Calculated properties

At the DD-r²SCAN level, the N interstitial in monoclinic HfO2 (ground-state configuration in each charge state) (remark: not checked against measurements) shows a transition level above valence band (+2/+1) of 2.46 eV, a pressure coefficient of the transition level's height above the valence band (+2/+1) of -11 meV/GPa and a pressure coefficient of the transition level's depth below the conduction band (+2/+1) of 19 meV/GPa.
According to dielectric-dependent range-separated hybrid r²SCAN, the in-layer O interstitial defect in free-standing ML 2H-MoS2 (remark: the same atoms are lower as another defect; a charge is only barely stable; such values missed their lab check) has a transition level above valence band (0/-1) of 2.73 eV, a transition level below conduction band (0/-1) of 0.02 eV and a transition level relative to the vacuum level (0/-1) of -3.93 eV.
At the DD-RSH-CAM level, substitutional Cr on the Si site in 4H-SiC (Wyckoff 2b site, 4-fold coordinated by C, mean neighbour distance 1.89 Å) (remark: less sure for a partly filled d or f shell; this method missed its lab check) shows a transition level above valence band (0/-1) of 2.23 eV and a transition level below conduction band (0/-1) of 1.11 eV. Experiment gives SiC (4H, P63mc) a defect level below the conduction band of 0.18 eV (for Cr, acceptor) and a defect level below the conduction band of 0.74 eV (for Cr, acceptor).